DFT results

Calculations on the reaction [C2H5O]* + MoO2Cl2 → Cl* + [C2H5O]MoO2Cl at a full inhibitor layer of ethanol (bound by EtOH → C2H5O* + ½ H2; 6.7 per nm²), less one molecule per cell, on bare TiN(100) surface (surface cell area 1.78 nm²) with rev-vdW-DF2//r2SCAN+rVV10 (remark: not checked against measurements; its electronic state is in doubt) yield a ΔE, separated reactants → separated products of 0.13 eV. With r2SCAN+rVV10//rev-vdW-DF2, we obtain for the dissociation of SiBr2I* into SiBrI* and Br* on the Si-terminated TiSi(210) surface (lattice parameters b < c < a) (remark: not checked against measurements) a ΔEr (each adsorbed species calculated separately) of -0.19 eV. Calculations on the reaction Ru(tmm)(CO)3* + O* → Ru(CH2C(CH)CH2)(CO)3* + OH* on Ru(10-11) (tmm: trimethylenemethane) with r2SCAN+rVV10//rev-vdW-DF2 (remark: this method puts whole depositions too far uphill) yield a ΔEr (each adsorbed species calculated separately) of -0.19 eV. Calculations on the reaction CH2CHCHNC* → CH2CHCH* + CN* on Ni-terminated δ-Ni2Si(100) (axes b < a < c) with RPBE//rev-vdW-DF2 (remark: not checked against measurements) yield a ΔEr (each adsorbed species calculated separately) of -0.06 eV.